Calculated properties

HfSiO₄ (I4₁/amd, no. 141), complex formed by a phosphorus substitutional on silicon and a nitrogen substitutional on oxygen (PSi–NO), Cs-symmetric defect, net charge 0 by HSE06 at r²SCAN's lattice → length of the defect's N-P bond 1.555 Å